DFT results

Crystal, Space group, Case, Method, Seebeck coefficient at 900 K and a carrier concentration of 1e+18 cm⁻³ [uV/K], Seebeck coefficient at 900 K and a carrier concentration of 1e+19 cm⁻³ [uV/K], Seebeck coefficient at 900 K and a carrier concentration of 1e+20 cm⁻³ [uV/K], Seebeck coefficient at 900 K and a carrier concentration of 1e+21 cm⁻³ [uV/K]
Tb2O2S, P-3m1, holes, HSE06, 728, 530, 332, 141